DFT results

Compound, Case, Functional, Remark, Result
the aqueous equilibrium [Si(C6H5O2)2(OH)2] ⇌ [Si(C6H4O2)2(OH)]⁻ + H2O + H⁺, "ligand, in any protonation state: catecholate", ωB97M-V/SMD//B3LYP-D4 with no outer waters and a literature proton hydration energy, this method missed its lab check; the method's mean absolute error on like measurements is 4.1 log units, pKa at 25 °C -3.6; standard Gibbs energy of reaction at 25 °C -20.4 kJ/mol
proton dissociation step [Ga(C2H4NO2)(H2O)4]^2+ <=> [Ga(C2H4NO2)(OH)(H2O)3]^+ + H^+ in water, "ligand, in any protonation state: glycinate", ωB97M-V/SMD//B3LYP-D4 with 12 explicit outer waters plus a DLPNO-CCSD(T) correction found without them, the same calculation in ωB97M-V/SMD missed its lab check; the method's mean absolute error on like measurements is 1.9 log units, pKa at 25 °C 1.4
the aqueous equilibrium [Zn(NH3)3(H2O)3]²⁺ ⇌ [Zn(NH3)3(OH)]⁺ + 2 H2O + H⁺, -, ωB97M-V/SMD//B3LYP-D4 with 12 explicit outer waters, this method missed its lab check; the method's mean absolute error on like measurements is 1.6 log units, pKa at 25 °C 8.1; standard Gibbs energy of reaction at 25 °C 46.2 kJ/mol
the aqueous equilibrium [Co(H3SiO4)(H2O)5]⁺ ⇌ [Co(H3SiO4)(OH)(H2O)4] + H⁺, "ligand, in any protonation state: silicate", ωB97M-V/C-PCM//B3LYP-D4 with no outer waters and a literature proton hydration energy, the same calculation in ωB97M-V/SMD missed its lab check, pKa at 25 °C 9.2
aqueous acid–base equilibrium [Hf(C2H5NO2)(OH)4(H2O)] ⇌ [Hf(C2H4NO2)(OH)4]⁻ + H⁺ + H2O, "ligand, in any protonation state: glycinate", r2SCAN-D4/SMD//B3LYP-D4 with 12 explicit outer waters, the same calculation in ωB97M-V/SMD missed its lab check; the method's mean absolute error on like measurements is 2.6 log units, pKa at 25 °C 5.5
formation of the [Cu(SO4)(OH)(H2O)4]⁻ anion by H⁺ release from aqueous [Cu(SO4)(H2O)5], "ligand, in any protonation state: sulfate", ωB97M-V/SMD//B3LYP-D4 with 12 explicit outer waters, this method missed its lab check; the method's mean absolute error on like measurements is 1.6 log units, pKa at 25 °C 6.7; standard Gibbs energy of reaction at 25 °C 38.4 kJ/mol
reaction [Fe(NH3)(H2O)5]³⁺ ⇌ [Fe(NH3)(OH)(H2O)4]²⁺ + H⁺ in aqueous solution, -, r2SCAN-D4/SMD//B3LYP-D4 with 12 explicit outer waters, the same calculation in ωB97M-V/SMD missed its lab check; the method's mean absolute error on like measurements is 2.6 log units, pKa at 25 °C -0.7
the aqueous equilibrium [PtCl(OH)3(H2O)2] ⇌ [PtCl(OH)4(H2O)]⁻ + H⁺, -, LC-ωPBE-D3(BJ)/SMD//B3LYP-D4 with no outer waters and a literature proton hydration energy, the same calculation in ωB97M-V/SMD missed its lab check; the method's mean absolute error on like measurements is 4.1 log units, pKa at 25 °C 5.3
ionic dissociation of C6H9NO6 in liquid H2O yielding C6H8NO6⁻ + H⁺, "ligand, in any protonation state: nitrilotriacetate", r2SCAN-D4/SMD//B3LYP-D4 with 12 explicit outer waters, the method's mean absolute error on like measurements is 2.0 log units; a structure keeps a stray imaginary mode, pKa at 25 °C 0.6
proton dissociation step [Ru(NH3)4(H2O)2]^2+ <=> [Ru(NH3)4(OH)(H2O)]^+ + H^+ in water, -, ωB97M-V/SMD//B3LYP-D4 with 12 explicit outer waters plus a DLPNO-CCSD(T) correction found without them, the same calculation in ωB97M-V/SMD missed its lab check; the method's mean absolute error on like measurements is 1.9 log units, pKa at 25 °C 9.3
formation of the [MoOF4(OH)]⁻ anion by H⁺ release from aqueous [MoOF4(H2O)], -, ωB97M-V/SMD//B3LYP-D4 with no outer waters and a literature proton hydration energy, this method missed its lab check; the method's mean absolute error on like measurements is 4.1 log units, pKa at 25 °C -4.1; standard Gibbs energy of reaction at 25 °C -23.2 kJ/mol
formation of the [PtCl2(OH)(H2O)]⁻ anion by H⁺ release from aqueous [PtCl2(H2O)2], -, PBE0-D3(BJ)/SMD//B3LYP-D4 with no outer waters and a literature proton hydration energy, the same calculation in ωB97M-V/SMD missed its lab check; the method's mean absolute error on like measurements is 4.1 log units, pKa at 25 °C 5.7
ionization equilibrium [In(C2H6O7P2)(H2O)4]⁺ ⇌ H⁺ + [In(C2H6O7P2)(OH)(H2O)3] in aqueous media, "ligand, in any protonation state: 1-hydroxyethane-1,1-diphosphonate", ωB97M-V/SMD//B3LYP-D4 with 12 explicit outer waters, this method missed its lab check; the method's mean absolute error on like measurements is 1.6 log units, pKa at 25 °C 7.0; standard Gibbs energy of reaction at 25 °C 39.7 kJ/mol
ionization equilibrium [NiCl(H2O)5]⁺ ⇌ H⁺ + [NiCl(OH)(H2O)4] in aqueous media, -, PBE0-D3(BJ)/SMD//B3LYP-D4 with 12 explicit outer waters, the same calculation in ωB97M-V/SMD missed its lab check; the method's mean absolute error on like measurements is 2.2 log units, pKa at 25 °C 6.4
aqueous-phase conversion of [Ge(OH)5]⁻ to [Ge(OH)6]²⁻ that consumes H2O and liberates H⁺, -, PBE0-D3(BJ)/SMD//B3LYP-D4 with 12 explicit outer waters, the same calculation in ωB97M-V/SMD missed its lab check; the method's mean absolute error on like measurements is 2.2 log units, pKa at 25 °C 11.4
ionization equilibrium [Al(OH)2(H2O)3]⁺ ⇌ H⁺ + [Al(OH)3(H2O)2] in aqueous media, -, DLPNO-CCSD(T)/CBS//B3LYP-D4 plus ωB97M-V/SMD solvation with no outer waters and a literature proton hydration energy, the same calculation in ωB97M-V/SMD missed its lab check; the method's mean absolute error on like measurements is 4.4 log units, pKa at 25 °C 2.6